According to r2SCAN on HSE06 geometries, interstitial H next to interstitial H in wurtzite AlN (space group P63mc) (charge -1, spin 1/2, about C3v symmetry, nucleus: Al with 4 N at 1.87 to 1.90 Å, 3.67 Å from the atom with the most spin, mean of 3 alike) (remark: this charge is never the stable one) has a ²⁷Al quadrupolar coupling constant of -1.29 MHz and a local spin population from Voronoi analysis of 0.003 electrons.
According to HSE06, La<sub>Al</sub> in α-alumina (charge +1, spin 1/2, about C1 symmetry, nucleus: Al with 6 O at 1.78 to 2.05 Å, 2.01 Å from the atom with the most spin) has a ²⁷Al quadrupolar coupling constant of 5.85 MHz, an EFG asymmetry parameter η of 0.61, a local spin population from Voronoi analysis of -0.007 electrons, a site-projected net spin of s character (PAW sphere) of -0.001 electrons, an atomic p spin population ρ<sub>p</sub> (PAW sphere) of -0.003 electrons and a d-orbital spin population in the atom's PAW sphere of -0.002 electrons.